At the GGA-PBEsol level, VMnCoCu in Pmmm, No. 47 (remark: doubtful) shows a lowest optical phonon at the zone centre (negative if imaginary) of 184.9 cm⁻¹. At the MACE-MPA-0 (machine-learned potential) level, Cu6S3Se2Te in R3m, No. 160 shows a lowest optical phonon at the zone centre (negative if imaginary) of 24.51 cm⁻¹. According to SevenNet-0 (machine-learned potential), La6In2SnGe in F222 has a lowest optical phonon at the zone centre (negative if imaginary) of 26.17 cm⁻¹. According to EAM (force field), Mo4Ag3 in Fmmm, No. 69 (remark: doubtful: it relaxed to a cell whose proportions differ from the given one's by over 8%) has a lowest optical phonon at the zone centre (negative if imaginary) of 31.00 cm⁻¹.